Simulation summary

r2SCAN+rVV10 predicts that AlY3Se2 in Immm, No. 71 has a mean Bader charge (Y) of 1.62 e, a mean Bader charge (Al) of -1.76 e and a mean Bader charge (Se) of -1.55 e.
r2SCAN+U gives Mn4Sm8Ba5O21 in I4/m, No. 87 a largest spin moment within a sphere without 4f moments of 3.98 μB and a best other order less best altermagnet of -0.6 meV per magnetic atom.
r2SCAN meta-GGA predicts that Ba2Mg15Ag2 in R-3m has a volume of 26 Å³ per atom.
HSE06 hybrid DFT gives CsPb2F5 in I4/mmm a calculated least direct gap of 4.77 eV, a calculated band gap with spin-orbit coupling of 4.29 eV and a calculated least direct gap with spin-orbit coupling of 4.29 eV.
r2SCAN+U predicts that RhCuTeO6 in C2/c, No. 15 has a plasma frequency of 1.23 eV, a rms Fermi velocity of 1.34 ×10⁵ m/s, a resistivity times mean free path of 47.5 ×10⁻¹⁶ Ω m², a lowest plasma frequency of 0.87 eV, a highest plasma frequency of 1.47 eV and a resistivity times mean free path along best axis of 37.6 ×10⁻¹⁶ Ω m².
r2SCAN meta-GGA gives GaIn2Ag3 in Cmcm, No. 63 a mean Bader basin volume (Ag) of 20.4 Å³, a mean Bader basin volume (In) of 21.5 Å³ and a mean Bader basin volume (Ga) of 18.3 Å³.
r2SCAN meta-GGA gives Co3MoHf2 in P63/mmc, No. 194 a magnetic moment of 0.0 μB per atom.
r2SCAN+U predicts that Cr2CaBa2F14 in P2/c, No. 13 has a field gradient Vzz (Ba) of -10.9 ×10²¹ V/m², a field gradient's asymmetry (Ba) of 0.45, a quadrupole coupling size (Ba) of 62.1 MHz, a highest NQR line (Ba) of 32.1 MHz, a field gradient Vzz (Ca) of 4.70 ×10²¹ V/m² and a field gradient's asymmetry (Ca) of 0.72.